| compound | case | functional | remark | added area-specific resistance vs. the undoped boundary [fΩ m²] | Sharvin-corrected specific resistance [fΩ m²] | mean electron reflection probability [%] | Landauer G/A [×10¹⁵ S/m²] |
|---|---|---|---|---|---|---|---|
| P at the Σ9 (114)[1-10] symmetric tilt grain boundary in bcc Mo | substituting for Mo, 4.75 solute atoms per nm² | LAK + Landauer transport | the same calculation in r2SCAN missed its lab check on pure metals' clean boundaries; may not be converged | 0.373 | 1.33 | 61.2 | 0.4595 |
| W-doped (11-21)[1-100] symmetric tilt grain boundary in hcp Ru | substituting for Ru, 2.39 solute atoms per nm² | LAK + Landauer transport | the same calculation in r2SCAN missed its lab check on pure metals' clean boundaries; may not be converged | 0.064 | 0.462 | 42.0 | 0.9104 |
| Mn substituting for Ru at the Σ3 (111)[1-10] symmetric tilt grain boundary in CsCl-type RuAl | 3.24 solute atoms per nm² | r2SCAN + Landauer transport | this method missed its lab check on pure metals' clean boundaries; the functionals differ widely on the added resistance; what a magnetic solute adds depends strongly on the functional; may not be converged | 0.14 | 1.64 | 69.5 | 0.4232 |
| B interstitial at the Σ3 (111)[1-10] symmetric tilt grain boundary of CsCl-type NiAl | 3.52 solute atoms per nm² | r2SCAN + Landauer transport | this method missed its lab check on pure metals' clean boundaries; may not be converged | 0.16 | 0.860 | 48.2 | 0.5603 |
| Mo at the Σ9 (221)[1-10] symmetric tilt grain boundary in fcc Cu | substituting for Cu, 2.61 solute atoms per nm² | PBEsol + Landauer transport | the same calculation in r2SCAN missed its lab check on pure metals' clean boundaries; what a magnetic solute adds depends strongly on the functional; the functionals differ on the solute's moment; may not be converged; its magnetic state is unsure | 0.757 | 1.00 | 53.4 | 0.5318 |